Simulation summary

With hybrid DFT (HSE06), we obtain for a Ta-for-Mo substitution in scheelite-type CaMoO4 in I41/a (substitution level 1/8) (remark: doubtful: it includes the strain energy of another functional's geometry) a substitution energy E_sub of 0.41 eV. With SevenNet-0 (machine-learned potential), we obtain for an Al-for-Si substitution (next to 6 Pd and 3 Zr) in ZrPdSi in P31m (substitution level 1/9) a substitution energy E_sub of 0.31 eV. With hybrid DFT (HSE06), we obtain for an Au-for-Sn substitution in kesterite Cu2ZnSnS4 (substitution level 1/4) (remark: doubtful: it includes the strain energy of another functional's geometry) a substitution energy E_sub of 3.41 eV. Calculations on W substituting for In in In2Si2O7 in Fd-3m (1 in 8) with DFT (LDA) (remark: doubtful: it includes the strain energy of another functional's geometry) yield a substitution energy E_sub of 2.28 eV. Calculations on Ta substituting for Mo in VMoO5 in P4/n (1 in 4) with DFT (r2SCAN) (remark: doubtful) yield a substitution energy E_sub of -2.42 eV. Calculations on a Bi-for-Ge substitution in TaGe2 in P3212 (substitution level 1/18) with BLYP (remark: doubtful: it includes the strain energy of another functional's geometry) yield a substitution energy E_sub of 2.01 eV. With MACE-MPA-0 (machine-learned potential), we obtain for Pd substituting for Ru in LaRuSi2 in P21/m (1 in 8) a substitution energy E_sub of 0.11 eV. With DFT (PBEsol), we obtain for a Bi-for-Ge substitution (9-fold site) in Ta4Pt5Ge5 in P1 (substitution level 1/10) (remark: doubtful: it relaxed to a cell whose proportions differ from the given one's by over 8%) a substitution energy E_sub of 1.87 eV.